Computed values

Formula	Space group	Theory	Result
CeCd2MnO6	P21/c	r2SCAN+U	Ce 5d orbital occupancy per atom 1.6; occupied Ce 5d band centre relative to the VBM -3.17 eV; Ce 4f orbital occupancy per atom 0.9; occupied Ce 4f band centre relative to the VBM -1.36 eV; Cd 4d orbital occupancy per atom 9.9; occupied Cd 4d band centre relative to the VBM -6.65 eV
TiVRuAl	F-43m	r²SCAN	nearest-neighbour Ti–Ru distance 2.66 Å; nearest-neighbour V–Al distance 2.66 Å
YRuIr2B	P4/mmm	r²SCAN	Bader partial charge averaged over Y sites 1.77 e; Bader partial charge averaged over Ru sites -0.22 e; Bader partial charge averaged over Ir sites -0.73 e; Bader partial charge averaged over B sites -0.08 e
CaSc3In4	R-3m	r²SCAN	400–700 nm absorption cross section per volume of a sphere in water in the small-particle limit 15 μm²/μm³; 700–1350 nm absorption cross section per volume of a sphere in water in the small-particle limit 5.0 μm²/μm³